Computed values

Cd2HgZnTe4 (space group Pm, #6); DFT-LDA (remark: doubtful: it includes the strain energy of another functional's geometry); ΔE_f: -0.26 eV per atom
Pd5SnTe2 (space group I4/mmm, #139); DFT-LDA (remark: doubtful: it includes the strain energy of another functional's geometry); ΔE_f: -0.39 eV per atom
Rb3KIn4Bi4H4 (space group R3m, #160); r²SCAN; ΔE_f: -0.32 eV per atom
Hf5MoNi4 (space group P4/mmm, #123); r²SCAN; ΔE_f: -0.32 eV per atom
Au5Pd (space group P4/mmm, #123); GGA-PBEsol; ΔE_f: -0.04 eV per atom
Cu4Ga3Sn3 (space group P3m1, #156); r²SCAN; ΔE_f: -0.01 eV per atom
RbMgCuTe2 (space group I-4m2); PET-MAD-S 1.6 (machine-learned potential); ΔE_f: -0.89 eV per atom
Sb3Te3O (space group P63/m, #176); MS2 (remark: doubtful: it includes the strain energy of another functional's geometry); ΔE_f: -0.29 eV per atom
AlB2-type CrB2 (space group P6/mmm, #191); PET-OMat-S (machine-learned potential); ΔE_f: -0.34 eV per atom; vs measured: formation enthalpy = -30 kcal/mol (hexagonal)
Ti2V2CN3 (space group Cmmm, #65); MACE-MPA-0 (machine-learned potential); ΔE_f: -1.29 eV per atom
SrGeBr6 (space group Fm-3m, #225); rev-vdW-DF2; ΔE_f: -1.06 eV per atom
Sc2SSe2 (space group Immm, #71); SCAN (remark: doubtful: it includes the strain energy of another functional's geometry); ΔE_f: -2.00 eV per atom
Mo2Co3Ni3 (space group P-6m2, #187); r²SCAN; ΔE_f: 0.07 eV per atom
Al5N3P2 (space group I4/mmm, #139); r²SCAN; ΔE_f: -0.52 eV per atom
CaMn2P2 (space group I4/mmm, #139), ferromagnetic order; SOGGA11 (remark: doubtful: it includes the strain energy of another functional's geometry); ΔE_f: -0.82 eV per atom
SnRhF6 (space group R-3); GGA-PBEsol; ΔE_f: -1.90 eV per atom